Simulation summary

Formula & Case & Method & Remark & Zinc-67 quadrupolar coupling C_Q [MHz] \\
\hline
a-InGaZnO$_{4}$ model prepared by cooling at 3 K/ps & Zn atom (bonded to 5 O; 3.89 Å from the defect) at an O vacancy (charge +2; the missing O was bonded to 2 In, 1 Ga and 1 Zn; nearest metals Zn at 2.0 Å, In at 2.4 Å, Ga at 2.6 Å, In at 2.8 Å and Zn at 3.2 Å) & HSE06 on r²SCAN geometries & such values missed their lab check; a learned potential made the glass & -30.8 \\